Simulation summary

crystal, symmetry, case, method, remark, result
Cu8Mg, No. 139, keeping the MgZn8 lattice, DFT (PBEsol), -, N(E) within ~0.2 eV of EF 0.348 states/eV per atom
Fe2MnNi2Pt, No. 99, -, DFT (PBEsol), doubtful, volume 11.9 Å³/atom